bixbyite In2O3 [Ia-3], Ir on In's site, on the 8a site with 6 O neighbours at a mean 2.18 Å | r2SCAN | nearest-neighbour distance d$_{NN}$ of Ir (neighbour: O), charge 0 2.08 Å | displacement of Ir from the lattice site in charge state 0 0.00 Å
cubic Y$_2$O$_3$, Y-site Ir (IrY), Wyckoff 8a site, 6-fold coordinated by O, mean neighbour distance 2.28 Å | DD-RSH-CAM | nearest-neighbour distance d$_{NN}$ of Ir (neighbour: O), charge +3 1.93 Å | displacement of Ir from the lattice site in charge state +3 0.00 Å | nearest-neighbour distance d$_{NN}$ of Ir (neighbour: O), charge +2 1.99 Å | displacement of Ir from the lattice site in charge state +2 0.00 Å | nearest-neighbour distance d$_{NN}$ of Ir (neighbour: O), charge +1 2.03 Å | displacement of Ir from the lattice site in charge state +1 0.00 Å
ZnInGaO$_4$ [R3m], In-site Ir (IrIn) | DD-RSH-CAM | nearest-neighbour distance d$_{NN}$ of Ir (neighbour: O), charge +4 1.88 Å | displacement of Ir from the lattice site in charge state +4 0.06 Å | nearest-neighbour distance d$_{NN}$ of Ir (neighbour: O), charge +2 1.89 Å | displacement of Ir from the lattice site in charge state +2 0.02 Å | nearest-neighbour distance d$_{NN}$ of Ir (neighbour: O), charge +1 2.00 Å | displacement of Ir from the lattice site in charge state +1 0.02 Å
low quartz (SiO$_2$), Si-site Ir (IrSi) | r2SCAN | nearest-neighbour distance d$_{NN}$ of Ir (neighbour: O), charge -1 1.96 Å | displacement of Ir from the lattice site in charge state -1 0.02 Å | nearest-neighbour distance d$_{NN}$ of Ir (neighbour: O), charge -2 2.00 Å | displacement of Ir from the lattice site in charge state -2 0.11 Å | nearest-neighbour distance d$_{NN}$ of Ir (neighbour: O), charge -4 2.11 Å | displacement of Ir from the lattice site in charge state -4 1.13 Å
cassiterite (SnO$_2$), Sn-site Ir (IrSn) | DD-RSH-CAM | nearest-neighbour distance d$_{NN}$ of Ir (neighbour: O), charge +3 1.89 Å | displacement of Ir from the lattice site in charge state +3 0.01 Å | nearest-neighbour distance d$_{NN}$ of Ir (neighbour: O), charge +2 1.86 Å | displacement of Ir from the lattice site in charge state +2 0.11 Å | nearest-neighbour distance d$_{NN}$ of Ir (neighbour: O), charge +1 1.94 Å | displacement of Ir from the lattice site in charge state +1 0.01 Å
alpha-Al$_2$O$_3$, Al-site Ir (IrAl) | r2SCAN (remark: this charge state isn't settled) | nearest-neighbour distance d$_{NN}$ of Ir (neighbour: O), charge 0 2.04 Å | displacement of Ir from the lattice site in charge state 0 0.07 Å | nearest-neighbour distance d$_{NN}$ of Ir (neighbour: O), charge -1 2.05 Å | displacement of Ir from the lattice site in charge state -1 0.03 Å | nearest-neighbour distance d$_{NN}$ of Ir (neighbour: O), charge -4 1.96 Å | displacement of Ir from the lattice site in charge state -4 1.03 Å
rutile (TiO$_2$), Ti-site Ir (IrTi) | r2SCAN | nearest-neighbour distance d$_{NN}$ of Ir (neighbour: O), charge 0 1.97 Å | displacement of Ir from the lattice site in charge state 0 0.01 Å | nearest-neighbour distance d$_{NN}$ of Ir (neighbour: O), charge -1 2.01 Å | displacement of Ir from the lattice site in charge state -1 0.00 Å
monoclinic ZrO$_2$ [P2$_1$/c], Zr-site Ir (IrZr) | HSE06 | nearest-neighbour distance d$_{NN}$ of Ir (neighbour: O), charge 0 1.95 Å | displacement of Ir from the lattice site in charge state 0 0.24 Å | nearest-neighbour distance d$_{NN}$ of Ir (neighbour: O), charge -1 2.00 Å | displacement of Ir from the lattice site in charge state -1 0.31 Å | nearest-neighbour distance d$_{NN}$ of Ir (neighbour: O), charge -3 1.99 Å | displacement of Ir from the lattice site in charge state -3 0.95 Å